First-principles data

[r2SCAN+rVV10] vacuum-separated HfO₂ (010) slab containing 6 cation layers and constructed from the monoclinic structure (space group P21/c), with 1 × (O replaced by 2 F) on each face per 26 Å² cell (remark: not checked against measurements): cation interlayer distance d_1,2, counted from the surface and averaged over the two sides of the slab = 2.589 Å, cation interlayer distance d_2,3, counted from the surface and averaged over the two sides of the slab = 2.599 Å, cation interlayer distance d_3,4, counted from the surface and averaged over the two sides of the slab = 2.586 Å
[r2SCAN+rVV10] substrate-free ZrO₂ film 6 cation layers thick, cut parallel to the (001) plane of the tetragonal P42/nmc crystal, indexed on a 3.6 × 3.6 × 5.2 Å cell, 1×2 cell, bare (remark: not checked against measurements): cation interlayer distance d_1,2, counted from the surface and averaged over the two sides of the slab = 2.647 Å, cation interlayer distance d_2,3, counted from the surface and averaged over the two sides of the slab = 2.628 Å, cation interlayer distance d_3,4, counted from the surface and averaged over the two sides of the slab = 2.619 Å
[r2SCAN+rVV10] a free-standing (-111) film of 10 cation layers cut from monoclinic (P21/c) Hf0.5Zr0.5O2, Hf and Zr in alternate planes, bare (remark: not checked against measurements): distance between cation planes 1 and 2, counting from the side with the higher vacuum potential = 3.160 Å, distance between cation planes 2 and 3, counting from the side with the higher vacuum potential = 3.150 Å, distance between cation planes 3 and 4, counting from the side with the higher vacuum potential = 3.149 Å, distance between cation planes 4 and 5, counting from the side with the higher vacuum potential = 3.148 Å, distance between cation planes 5 and 6, counting from the side with the higher vacuum potential = 3.147 Å, distance between cation planes 6 and 7, counting from the side with the higher vacuum potential = 3.148 Å